First-principles data

Compound  Space group  Theory  Bulk modulus B$_{0}$ [GPa]
BaSi2-type BaGe$_{2}$  -  DFT-r2SCAN  32
W$_{3}$Y$_{2}$Si$_{4}$  P2$_{1}$/c  DFT-r2SCAN  176
U2Mo3Si4  P21/c  DFT-r2SCAN  163
BaZn13  Fm-3c  DFT-r2SCAN  82